DFT results

amorphous Ga-Zn-O with Ga:Zn = 1:5, Zn atom (bonded to 4 O; 3.71 Å from the defect) at an O vacancy holding one H (charge -1; as H on metal; the missing O was bonded to 2 Ga and 1 Zn; nearest metals Ga at 1.4 Å, Ga at 1.6 Å, Zn at 1.7 Å, Zn at 3.2 Å and Zn at 3.3 Å) by HSE06 on r2SCAN geometries (remark: such values missed their lab check; a learned potential made the glass; it may ionize in a larger cell; metals trap two of the electrons, and in HSE06 such forms are almost never as stable as charge +1) → C_Q(⁶⁷Zn) -25.1 MHz
amorphous In-Zn-O with In:Zn = 1:3, Zn atom (bonded to 4 O; 2.79 Å from the defect) at an O vacancy with one H 3.2 Å away (charge -1; as H on metal; the missing O was bonded to 4 Zn; the metals nearest to the vacant site are Zn at 1.5 Å, Zn at 1.6 Å, Zn at 2.0 Å, Zn at 2.7 Å and Zn at 3.2 Å) by r²SCAN (remark: such values missed their lab check; a learned potential made the glass; it may ionize in a larger cell; metals trap two of the electrons, and in HSE06 such forms are almost never as stable as charge +1) → C_Q(⁶⁷Zn) 28.0 MHz, electric-field-gradient (EFG) asymmetry η 0.71
amorphous In-Zn-O with In:Zn = 1:5, Zn atom (bonded to 5 O; 3.80 Å from the defect) at an O vacancy holding one H (charge -1; as H on metal; the missing O was bonded to 4 Zn; nearest metals Zn at 1.7 Å, Zn at 1.8 Å, Zn at 1.9 Å, Zn at 2.1 Å and Zn at 3.2 Å) by HSE06 on r2SCAN geometries (remark: such values missed their lab check; a learned potential made the glass; it may ionize in a larger cell; metals trap two of the electrons, and in HSE06 such forms are almost never as stable as charge +1) → C_Q(⁶⁷Zn) 20.5 MHz
amorphous Ga-Zn oxide (Ga:Zn = 1:1), Zn atom (bonded to 3 O and 1 H; to 4 O without the defect; 1.88 Å from the defect) at an O vacancy holding one H (charge -1; as H on metal; the missing O was bonded to 1 Ga and 2 Zn; nearest metals Ga at 1.7 Å, Zn at 2.0 Å, Zn at 2.3 Å, Zn at 2.8 Å and Ga at 3.6 Å) by HSE06 on r2SCAN geometries (remark: such values missed their lab check; a learned potential made the glass; it may ionize in a larger cell; metals trap two of the electrons) → C_Q(⁶⁷Zn) -26.1 MHz
amorphous In-Zn-O with In:Zn = 1:2, Zn atom (bonded to 5 O; to 4 O without the defect; 4.00 Å from the defect) at interstitial H (charge -1; as a hydroxyl; nearest metals Zn at 2.3 Å, Zn at 2.5 Å, In at 2.6 Å, In at 2.6 Å and In at 2.8 Å) by LAK on r2SCAN geometries (remark: such values missed their lab check; a learned potential made the glass; it may ionize in a larger cell; metals trap two of the electrons, and in HSE06 such forms are almost never as stable as charge +1; includes a lasting rearrangement of the glass) → C_Q(⁶⁷Zn) -14.6 MHz
amorphous multicomponent oxide with In, Ga and Zn cations in a mole ratio of 2:1:3, Zn atom (bonded to 4 O at 1.93 to 2.16 Å), quenched structure 4, no defects by HSE06 on r2SCAN geometries (remark: such values missed their lab check; a learned potential made the glass) → C_Q(⁶⁷Zn) 22.6 MHz
amorphous Ga-Zn-O with Ga:Zn = 1:2, Zn atom (neighbours O at 1.93, 1.93 and 1.99 Å; H at 1.70 Å; nearest metal Ga at 2.95 Å; 1.7 Å from the defect) at interstitial H (charge -1; as H on metal; nearest metals Zn at 1.7 Å, Ga at 1.7 Å, Ga at 2.7 Å, Zn at 2.8 Å and Zn at 3.1 Å) by r²SCAN (remark: such values missed their lab check; a learned potential made the glass; usually not the lowest form at this charge) → C_Q(⁶⁷Zn) 15.4 MHz, electric-field-gradient (EFG) asymmetry η 0.64
amorphous In-Zn-O with In:Zn = 1:1, Zn atom (bonded to 4 O; 3.77 Å from the defect) at an O vacancy (charge 0; the missing O was bonded to 3 In; nearest metals In at 2.0 Å, In at 2.3 Å, In at 2.6 Å, Zn at 3.2 Å and Zn at 3.3 Å) by HSE06 on r2SCAN geometries (remark: such values missed their lab check; a learned potential made the glass; it may ionize in a larger cell) → C_Q(⁶⁷Zn) 20.8 MHz